DFT results

amorphous InGaZnO4 of low density (4.75 g/cm³), O atom (bonded to 3 In; 3.29 Å from the defect) at an O vacancy (charge 0; the missing O was bonded to 2 In, 1 Ga and 1 Zn; nearest metals Ga at 2.0 Å, Zn at 2.5 Å, In at 2.6 Å, In at 2.9 Å and Zn at 3.3 Å) | LAK on r2SCAN geometries (remark: such values missed their lab check; a learned potential made the glass) | nuclear quadrupole coupling constant C_Q of ¹⁷O: 5.09 MHz
anatase-phase TiO$_2$ in which 2 Ga and 1 W replace Ti atoms in a cell of 16 formula units, most stable configuration found, cell and ions fully relaxed, P$\bar{4}$m2 symmetry, ideal anatase axes (a ≤ b), single-domain response at fixed strain, T = 0 K | GGA-PBEsol (remark: the same calculation in r2SCAN+rVV10 missed its lab check) | dielectric constant along b between fields of ±1 MV/cm: 51.2 | induced polarisation along the b axis at 1 MV/cm: 4.44 μC/cm² | b-axis energy storage density (ESD) at 1 MV/cm: 2.20 J/cm³
sapphire (aluminum oxide), C–Cl defect pair (C$_{\mathrm{Al}}$–Cl$_{\mathrm{O}}$), charge +2, atom: Cl with 3 Al at 2.15 to 2.28 Å, 1 C at 2.60 Å and 6 O at 2.62 to 2.72 Å, part of the defect | HSE06 ΔSCF on r2SCAN geometries (remark: such values missed their lab check, which had only other elements) | Cl 2p XPS chemical shift vs. Cl on the O site (q = +1): -0.93 eV
a-SiO$_2$ with a surface OH coverage of 4.1 per nm², reaction [C2H3O2]* + WF6 → F* + [C2H3O2]WF5 at a full inhibitor layer of acetic acid (bound by AcOH + OH* → C2H3O2* + H2O; 3.4 per nm²), less one molecule per cell,, 1.45 nm² periodic slab, gas held at 10 Pa | transition-state theory on r2SCAN+rVV10 (remark: not checked against measurements; an unconfirmed saddle; one patch of a glass that a learned potential made; the slab has a lower form; with estimated vibrations) | log10 of the site-normalized net reaction rate in s⁻¹ at 250 °C, with competing channels neglected: -4.8 | log10 of the site-normalized net reaction rate in s⁻¹ at 400 °C, with competing channels neglected: -4.2 | log10 of the site-normalized net reaction rate in s⁻¹ at 550 °C, with competing channels neglected: -3.8
dissociative ionization of gaseous CF$_3$OO by electron impact to give CF$_3$ + O$_2$⁺ + 2 e⁻, parent molecule: trifluoromethylperoxyl radical | B2GP-PLYP-D3(BJ)//ωB97X-D3(BJ) (remark: not checked against measurements) | thermochemical threshold at 0 K: 13.62 eV
gas-phase reaction Al(Me-amd)(CH3)2 → AlH(CH3)2 + CH3NC(CH3)NCH2, Me-amd: N,N'-dimethylacetamidinate | transition-state theory on CCSD(T)//ωB97M-V with Lindemann falloff (remark: the same calculation in ωB97M-V missed its lab check on main-group rates; the saddle lies below the separated products; a bond opens before this saddle, over an unknown barrier) | log10 of the upper-bound first-order rate constant (s⁻¹) at 300 °C under 100 Pa of N$_2$: -8.7
(001) slab in vacuum with 6 cation layers cleaved from bulk α-PbO$_2$-type SnO$_2$ (space group Pbcn), hkl relative to a 4.7 Å × 5.7 Å × 5.2 Å cell, unpassivated | r2SCAN+rVV10 (remark: the same calculation in HSE06 missed its lab check; the k-mesh can miss a band edge) | depth of the bulk valence band maximum below the average of the two surface vacuum levels: 8.42 eV
clean Si(111)-2×2 with adatoms, reaction SiHCl3(g) → SiCl3* + H* (dissociative adsorption; SiCl3 goes to the Si rest atom and H to the Si adatom) at an adatom and the nearest rest atom (bare Si and bare Si), simulation box cross-sectional area: 1.54 nm2 | r2SCAN+rVV10 (remark: its k-points omit Γ, so the gap may be too wide) | highest occupied level of the slab relative to the vacuum level before the reaction: -5.12 eV | energy of the slab's lowest unoccupied state relative to the vacuum level before reaction: -4.34 eV